Computed values

Calculations on Nb4C2PCl2 [R3m] with r2SCAN+rVV10 yield a mass density of 5.98 g/cm3, a formation energy with respect to competing phases of 7 meV per atom, a cohesive energy per atom of 6.49 eV per atom and a density of states at the Fermi energy of 0.29 per eV per atom.
Calculations on CaPd2CuAs [P4/nmm] with r2SCAN+rVV10 yield a cell volume per atom of 17.6 Å³ per atom.
Calculations on Hg4LuMg2Y [#123] with r²SCAN yield an enthalpy of formation of -0.49 eV per atom.
Calculations on AuNaTe [#63] with r2SCAN+rVV10 (remark: without LO-TO splitting) yield a highest-frequency Γ mode without LO–TO splitting of 190 cm⁻¹.
Calculations on NaCuS [Pnma] with r2SCAN+rVV10 yield a cell volume per atom of 21.7 Å³ per atom.
With r²SCAN, we obtain for CaMgPb2 [#225] a net magnetic moment μ of 0.00 μB/atom.
With r2SCAN+rVV10, we obtain for MnNaP [#129] a mh* along the heaviest direction of 19.66 m0, a vertical energy spacing from the valence band edge to the next band below of 0.00 eV, a smallest vertical gap to the next band up among states near the conduction band edge of 0.00 eV and a smallest separation ΔE_min to the next band for near-edge hole states of 0.00 eV.
With r²SCAN, we obtain for CdZn(SCN)4 [P-1] a mass density of 2.49 g/cm3, a formation energy with respect to competing phases of 325 meV per atom and a cohesive energy per atom of 4.51 eV per atom.